{"formula": "trigonal Ca3P6O6N8", "sg": "P-3, no. 147", "xc": "DFT (r2SCAN)", "elastic stiffness constant C15 [GPa]": -3.2}
{"formula": "triclinic AgMnO3", "sg": "P-1, no. 2", "xc": "r2SCAN+U", "elastic stiffness constant C45 [GPa]": 14.9, "elastic stiffness constant C46 [GPa]": -0.9, "elastic stiffness constant C56 [GPa]": -1.5}
{"formula": "triclinic Gd4Zr3O12", "sg": "P-1, no. 2", "xc": "DFT (r2SCAN)", "elastic stiffness constant C11 [GPa]": 267, "elastic stiffness constant C12 [GPa]": 131, "elastic stiffness constant C13 [GPa]": 124, "elastic stiffness constant C22 [GPa]": 283, "elastic stiffness constant C23 [GPa]": 109, "elastic stiffness constant C33 [GPa]": 229}
{"formula": "orthorhombic BaNiZrS3", "sg": "Cmcm, no. 63", "xc": "DFT (r2SCAN)", "elastic stiffness constant C11 [GPa]": 159, "elastic stiffness constant C12 [GPa]": 48.8, "elastic stiffness constant C13 [GPa]": 28.7, "elastic stiffness constant C22 [GPa]": 115, "elastic stiffness constant C23 [GPa]": 46.2, "elastic stiffness constant C33 [GPa]": 183}
{"formula": "monoclinic BaMg2Al2N4", "sg": "Cm, no. 8", "xc": "DFT (r2SCAN)", "elastic stiffness constant C46 [GPa]": 1.9}
{"formula": "tetragonal Ba2ZnIn4Ge3", "sg": "P-4m2, no. 115", "xc": "DFT (r2SCAN)", "elastic stiffness constant C11 [GPa]": 62.0, "elastic stiffness constant C12 [GPa]": 51.2, "elastic stiffness constant C13 [GPa]": 29.0, "elastic stiffness constant C33 [GPa]": 74.4, "elastic stiffness constant C44 [GPa]": 23.4, "elastic stiffness constant C66 [GPa]": 20.8}
{"formula": "orthorhombic Y2AlGe2", "sg": "Immm, no. 71", "xc": "DFT (r2SCAN)", "elastic stiffness constant C11 [GPa]": 161, "elastic stiffness constant C12 [GPa]": 52.0, "elastic stiffness constant C13 [GPa]": 50.0, "elastic stiffness constant C22 [GPa]": 126, "elastic stiffness constant C23 [GPa]": 50.4, "elastic stiffness constant C33 [GPa]": 179}
{"formula": "orthorhombic SrNi5P3", "sg": "Cmcm, no. 63", "xc": "DFT (r2SCAN)", "elastic stiffness constant C44 [GPa]": 57.0, "elastic stiffness constant C55 [GPa]": 87.3, "elastic stiffness constant C66 [GPa]": 74.1}
{"formula": "V2Al3", "sg": "C2/m", "xc": "DFT (r2SCAN)", "elastic stiffness constant C46 [GPa]": -8.4}
{"formula": "orthorhombic Zr3GaC", "sg": "Cmcm, no. 63", "xc": "DFT (r2SCAN)", "elastic stiffness constant C11 [GPa]": 269, "elastic stiffness constant C12 [GPa]": 95.4, "elastic stiffness constant C13 [GPa]": 76.2, "elastic stiffness constant C22 [GPa]": 204, "elastic stiffness constant C23 [GPa]": 83.8, "elastic stiffness constant C33 [GPa]": 286}
{"formula": "Cu4CoGe2S7", "sg": "C2", "xc": "DFT (r2SCAN)", "elastic stiffness constant C44 [GPa]": 53.1, "elastic stiffness constant C55 [GPa]": 33.6, "elastic stiffness constant C66 [GPa]": 53.2, "elastic stiffness constant C15 [GPa]": -13.7, "elastic stiffness constant C25 [GPa]": -1.4, "elastic stiffness constant C35 [GPa]": 12.0}
{"formula": "Ag3Zr3S8", "sg": "R-3m", "xc": "DFT (r2SCAN)", "remark": "elastically unstable", "elastic stiffness constant C11 [GPa]": 112, "elastic stiffness constant C12 [GPa]": 59.8, "elastic stiffness constant C13 [GPa]": 50.6, "elastic stiffness constant C33 [GPa]": 96.5, "elastic stiffness constant C44 [GPa]": -3.6, "elastic stiffness constant C14 [GPa]": 9.3}
{"formula": "Gd4Hf3O12", "sg": "P-1", "xc": "DFT (r2SCAN)", "elastic stiffness constant C11 [GPa]": 273, "elastic stiffness constant C12 [GPa]": 133, "elastic stiffness constant C13 [GPa]": 126, "elastic stiffness constant C22 [GPa]": 291, "elastic stiffness constant C23 [GPa]": 113, "elastic stiffness constant C33 [GPa]": 241}
{"formula": "orthorhombic NpO2(IO3)", "sg": "Pna21, no. 33", "xc": "DFT (r2SCAN)", "elastic stiffness constant C44 [GPa]": 58.5, "elastic stiffness constant C55 [GPa]": 16.0, "elastic stiffness constant C66 [GPa]": 21.7}
{"formula": "triclinic CsZrPS5", "sg": "P-1, no. 2", "xc": "r2SCAN+rVV10", "elastic stiffness constant C45 [GPa]": -2.6, "elastic stiffness constant C46 [GPa]": 1.3, "elastic stiffness constant C56 [GPa]": 0.1}
{"formula": "tetragonal Ca2Pd4ZnSn3", "sg": "P-4m2, no. 115", "xc": "DFT (r2SCAN)", "elastic stiffness constant C11 [GPa]": 104, "elastic stiffness constant C12 [GPa]": 61.4, "elastic stiffness constant C13 [GPa]": 88.6, "elastic stiffness constant C33 [GPa]": 110, "elastic stiffness constant C44 [GPa]": 13.5, "elastic stiffness constant C66 [GPa]": 12.1}
{"formula": "Y3Ga3Cr2O12", "sg": "Ia-3d", "xc": "r2SCAN+U", "elastic stiffness constant C11 [GPa]": 294, "elastic stiffness constant C12 [GPa]": 118, "elastic stiffness constant C44 [GPa]": 89.4}
{"formula": "triclinic Pd2Au3Bi2", "sg": "P-1, no. 2", "xc": "DFT (r2SCAN)", "elastic stiffness constant C44 [GPa]": 21.2, "elastic stiffness constant C55 [GPa]": 37.4, "elastic stiffness constant C66 [GPa]": 14.1, "elastic stiffness constant C14 [GPa]": 13.5, "elastic stiffness constant C15 [GPa]": 0.3, "elastic stiffness constant C16 [GPa]": -8.7}
{"formula": "RbInW2O8", "sg": "P-3m1", "xc": "DFT (r2SCAN)", "elastic stiffness constant C11 [GPa]": 86.2, "elastic stiffness constant C12 [GPa]": 39.9, "elastic stiffness constant C13 [GPa]": 13.7, "elastic stiffness constant C33 [GPa]": 30.8, "elastic stiffness constant C44 [GPa]": 14.8, "elastic stiffness constant C14 [GPa]": 3.3}
{"formula": "orthorhombic MnRh5", "sg": "Cmmm, no. 65", "xc": "DFT (r2SCAN)", "elastic stiffness constant C44 [GPa]": 162, "elastic stiffness constant C55 [GPa]": 170, "elastic stiffness constant C66 [GPa]": 161}
{"formula": "monoclinic Ta8W2Mo", "sg": "C2/m, no. 12", "xc": "DFT (r2SCAN)", "elastic stiffness constant C44 [GPa]": 74.2, "elastic stiffness constant C55 [GPa]": 84.9, "elastic stiffness constant C66 [GPa]": 72.3, "elastic stiffness constant C15 [GPa]": -12.1, "elastic stiffness constant C25 [GPa]": -5.0, "elastic stiffness constant C35 [GPa]": 9.1}
{"formula": "Fe3Co5", "sg": "Im-3m", "xc": "DFT (r2SCAN)", "elastic stiffness constant C11 [GPa]": 298, "elastic stiffness constant C12 [GPa]": 154, "elastic stiffness constant C44 [GPa]": 152}
{"formula": "tetragonal Ca2MgAu4Ga3", "sg": "P-4m2, no. 115", "xc": "DFT (r2SCAN)", "elastic stiffness constant C11 [GPa]": 90.5, "elastic stiffness constant C12 [GPa]": 61.5, "elastic stiffness constant C13 [GPa]": 73.1, "elastic stiffness constant C33 [GPa]": 113, "elastic stiffness constant C44 [GPa]": 23.2, "elastic stiffness constant C66 [GPa]": 21.5}
{"formula": "monoclinic Sr5CaTe6", "sg": "C2/m, no. 12", "xc": "r2SCAN+rVV10", "elastic stiffness constant C44 [GPa]": 31.8, "elastic stiffness constant C55 [GPa]": 31.8, "elastic stiffness constant C66 [GPa]": 24.2, "elastic stiffness constant C15 [GPa]": -10.6, "elastic stiffness constant C25 [GPa]": 10.6, "elastic stiffness constant C35 [GPa]": 0.0}
{"formula": "type-I clathrate Ba4Si23", "xc": "DFT (r2SCAN)", "elastic stiffness constant C11 [GPa]": 148, "elastic stiffness constant C12 [GPa]": 48.0, "elastic stiffness constant C44 [GPa]": 39.6}
{"formula": "tetragonal ScNiPdAu", "sg": "I-4m2, no. 119", "xc": "DFT (r2SCAN)", "elastic stiffness constant C11 [GPa]": 201, "elastic stiffness constant C12 [GPa]": 126, "elastic stiffness constant C13 [GPa]": 132, "elastic stiffness constant C33 [GPa]": 204, "elastic stiffness constant C44 [GPa]": 75.9, "elastic stiffness constant C66 [GPa]": 78.6}
{"formula": "triclinic C3H6N8Na2O4", "sg": "P-1, no. 2", "xc": "r2SCAN+rVV10", "elastic stiffness constant C11 [GPa]": 22.6, "elastic stiffness constant C12 [GPa]": 16.2, "elastic stiffness constant C13 [GPa]": 20.5, "elastic stiffness constant C22 [GPa]": 77.6, "elastic stiffness constant C23 [GPa]": 36.0, "elastic stiffness constant C33 [GPa]": 67.6}
{"formula": "hexagonal GdCo3B2", "sg": "P6/mmm, no. 191", "xc": "DFT (r2SCAN)", "elastic stiffness constant C11 [GPa]": 393, "elastic stiffness constant C12 [GPa]": 98.6, "elastic stiffness constant C13 [GPa]": 129, "elastic stiffness constant C33 [GPa]": 329, "elastic stiffness constant C44 [GPa]": 138}
{"formula": "hexagonal Mg4RuIrGe2", "sg": "P-6m2, no. 187", "xc": "DFT (r2SCAN)", "elastic stiffness constant C11 [GPa]": 220, "elastic stiffness constant C12 [GPa]": 110, "elastic stiffness constant C13 [GPa]": 54.7, "elastic stiffness constant C33 [GPa]": 119, "elastic stiffness constant C44 [GPa]": 58.6}
{"formula": "monoclinic Ag5In2F12", "sg": "C2/m, no. 12", "xc": "DFT (r2SCAN)", "elastic stiffness constant C44 [GPa]": 4.7, "elastic stiffness constant C55 [GPa]": 18.9, "elastic stiffness constant C66 [GPa]": 9.8, "elastic stiffness constant C15 [GPa]": 12.8, "elastic stiffness constant C25 [GPa]": 19.0, "elastic stiffness constant C35 [GPa]": 25.9}
{"formula": "monoclinic Sc4SnAsSe2", "sg": "P2/m, no. 10", "xc": "DFT (r2SCAN)", "elastic stiffness constant C44 [GPa]": 63.5, "elastic stiffness constant C55 [GPa]": 62.3, "elastic stiffness constant C66 [GPa]": 48.8, "elastic stiffness constant C15 [GPa]": -14.3, "elastic stiffness constant C25 [GPa]": 15.4, "elastic stiffness constant C35 [GPa]": 0.9}
{"formula": "monoclinic LaSnF7", "sg": "P21/c, no. 14", "xc": "DFT (r2SCAN)", "elastic stiffness constant C46 [GPa]": -19.9}